According to r2SCAN, ZnRh2O4 [Fd-3m] has a magnetic moment per atom of 0.00 Bohr magnetons per atom.
According to r²SCAN+rVV10, RbMn2AuAs2 [#139] has a m_h* along the heaviest direction of 1.08 m0, an energy separation to the next band at the valence band maximum of 0.00 eV, a minimum CB to CB+1 separation ΔE_min around the CBM of 1.17 eV and a smallest energy separation to the next band among states near the valence band maximum of 0.00 eV.